Calculated properties

Task: estimate the DFT-PBEsol result for AuPd (Pmmn, no. 59) (in the unit cell of AuCu).
Answer: D(E) averaged from about 0.2 eV below to about 0.2 eV above EF 0.738 states/eV per atom, Fermi-surface average of vF 4.270 10⁵ m/s, free-carrier plasma energy averaged over all directions 6.727 eV and directionally averaged resistivity–mean free path product 8.069 10⁻¹⁶ Ω m²

Q: What does SCAN give for Cd4SnS5 (I4/mmm, no. 139) (P = 0.5 GPa)?
A: The D(E) averaged from about 0.2 eV below to about 0.2 eV above EF is 0.085 states/eV per atom.

Task: estimate the MS2 result for NiAgIn (F-43m, no. 216).
Answer: D(E) averaged from about 0.2 eV below to about 0.2 eV above EF 0.525 states/eV per atom and Fermi-surface average of vF 7.567 10⁵ m/s

Q: What does MS2 give for GaB2NSb2 (P3m1, no. 156) (in the unit cell of GaB2NAs2)?
A: The D(E) averaged from about 0.2 eV below to about 0.2 eV above EF is 0.088 states/eV per atom.

Task: estimate the DFT (LDA) result for AuCu4In (F-43m, no. 216).
Answer: D(E) averaged from about 0.2 eV below to about 0.2 eV above EF 0.383 states/eV per atom

Task: estimate the optB86b-vdW result for 1T-manganese diselenide.
Answer: D(E) averaged from about 0.2 eV below to about 0.2 eV above EF 0.613 states/eV per atom, Fermi-surface average of vF 2.856 10⁵ m/s, DOS spin polarization near EF -26.91 % and highest spin moment of any atom 2.770 μ_B
Experimentally, MnSe2 (pyrite, Pa-3) has an ordered moment of 5 μB (for Mn).

Task: estimate the DFT-HSE06 result for Ru4Al3Ge (Pmmm).
Answer: D(E) averaged from about 0.2 eV below to about 0.2 eV above EF 0.488 states/eV per atom, Hill shear modulus 126.2 GPa, Hill-averaged Young's modulus 320.9 GPa, Poisson's ratio (Voigt–Reuss–Hill average) 0.272, polycrystalline longitudinal sound velocity 6.758 km/s and transverse sound velocity vt of the polycrystalline aggregate 3.783 km/s

Task: estimate the DFT-r2SCAN result for Zr3NbN4 (I4/mmm, no. 139).
Answer: D(E) averaged from about 0.2 eV below to about 0.2 eV above EF 0.381 states/eV per atom